First-principles data

formula	symmetry	system	functional	remark	E_surf [J m⁻²]
ZnMg5	R32, #155	(10-10) surface, film thickness 9.2 Å	HSE06	doubtful: it includes the strain energy of another functional's geometry	0.75
tungsten mononitride (WN)	Pm-3m, #221	(110) surface, film thickness 9.6 Å	HSE06	doubtful: it includes the strain energy of another functional's geometry	3.66
Pt3Al2	P63/mmc	(10-10) surface, 9.3 Å film	r2SCAN	-	1.76
MoTiV2O8	Cmm2, #35	(100) surface, film thickness 9.7 Å	HSE06	doubtful: it includes the strain energy of another functional's geometry	0.58
tin ditelluride (SnTe2)	P-3m1, #164	(0001) surface, film thickness 11.4 Å	HISS	doubtful: it includes the strain energy of another functional's geometry	-0.01
Al3Cu2Ta3	P3m1, #156	(11-20) surface, film thickness 6.5 Å	HSE06	doubtful: it includes the strain energy of another functional's geometry	1.80
MoTa	P4mm, #99	(110) surface, film thickness 9.0 Å	HSE06	doubtful: it includes the strain energy of another functional's geometry	3.00
ScZr2Zn5	I4/mmm	(100) surface, 11.1 Å film	PBEsol	-	1.64
Hg3STe2	Imm2, #44	(100) surface, film thickness 11.2 Å	vdW-DF-cx	doubtful: it includes the strain energy of another functional's geometry	0.26
La3N2S	P-3m1, #164	(11-20) surface, film thickness 7.6 Å	vdW-DF3-opt1	doubtful: it includes the strain energy of another functional's geometry	1.26
Hf4AlC2Se	P-6m2	(11-20) surface, 5.0 Å film	LDA	doubtful: it includes the strain energy of another functional's geometry	2.59
FeRbCs2F6	Fm-3m, #225	(110) surface, film thickness 13.0 Å	CHGNet 0.3.0 (machine-learned potential)	-	0.23
Tl2MgCl4	C2/m, #12	(010) surface, film thickness 9.5 Å	r2SCAN	-	0.22
Zr4AsN2S	P-6m2	(11-20) surface, 8.4 Å film	r2SCAN	-	1.76
In4CuAg2	C2/m, #12	(001) surface, film thickness 5.4 Å	r2SCAN	-	0.65
La3Ti2N6	I4/mmm	(101) surface, 7.7 Å film	r2SCAN	-	1.25
SnMg4Sb	P4/mmm, #123	(101) surface, film thickness 3.9 Å	r2SCAN	-	0.53
Sn2Co2Ca	I4/mmm, #139	(101) surface, film thickness 11.7 Å	PBEsol	-	1.30
CoNi3	R-3m	(11-20) surface, 3.7 Å film	r2SCAN	-	2.50
Sc5GeTe4	I4/m, #87	(100) surface, film thickness 9.1 Å	HSE06	doubtful: it includes the strain energy of another functional's geometry	0.81
antifluorite dimagnesium carbide	-	(110) surface, film thickness 7.7 Å	SCAN	doubtful: it includes the strain energy of another functional's geometry	1.49
Al2InNi3	P4/mmm, #123	(110) surface, film thickness 8.3 Å	r2SCAN	-	1.45
AlIn3O6	P-6m2, #187	(11-20) surface, film thickness 3.4 Å	r2SCAN	-	0.97
Ca2Cu2Ga	C2/c	(010) surface, 11.1 Å film	r2SCAN	-	0.91
IrSrSi	P213, #198	(001) surface, film thickness 6.4 Å	SOGGA	doubtful: it includes the strain energy of another functional's geometry	1.30
HfCoSi2	Cmcm	(001) surface, 7.8 Å film	LDA	doubtful: it includes the strain energy of another functional's geometry	1.93
AuKCl2	P63/mmc, #194	(11-20) surface, film thickness 12.4 Å	PET-OMAD-S (machine-learned potential)	-	0.09
AlZn2MgCa	I-4m2, #119	(100) surface, film thickness 6.3 Å	LDA	doubtful: it includes the strain energy of another functional's geometry	1.03
In4Pd2YLa	Amm2, #38	(010) surface, film thickness 11.4 Å	HSE06	doubtful: it includes the strain energy of another functional's geometry	1.09
GaPtTi	P63/mmc, #194	(11-20) surface, film thickness 8.7 Å	PET-MAD-S 1.6 (machine-learned potential)	-	2.03
Sn3Pd2	P63/mmc, #194	(0001) surface, film thickness 19.5 Å	HISS	doubtful: it includes the strain energy of another functional's geometry	0.99
LaSe2	P21/c	(001) surface, 8.4 Å film	r2SCAN	-	0.68